Simulation summary

crystal & case & theory & remark & ground-state IAO charge of Si [e] \\
\hline
ZrO2/SiO2 on Si(001) & Si atom (bonded to 1 O at 1.70 Å and 2 Si at 2.42 to 2.43 Å; 0.0 Å from the defect's centre; 0.1 Å into the Si from the Si/SiO2 interface at the channel's lower face) at a Si dangling bond (backed by two Si and one O) (charge -1; 0.1 Å into the Si from the Si/SiO2 interface at the channel's lower face) in a stack & HSE06 hybrid DFT & one small model of the interface & 0.20 \\
Si4O5N2 on Si(001) & Si atom (bonded to 2 O at 1.63 Å and 2 N at 1.71 to 1.78 Å; bonded to the added O; 4.1 Å into the amorphous Si4O5N2 from the interface) at a Si dangling bond (backed by two N and one O) with added OH (charge 0; 4.2 Å into the amorphous Si4O5N2 from the interface) in a stack & HSE06 hybrid DFT & one small model of the interface & 1.67 \\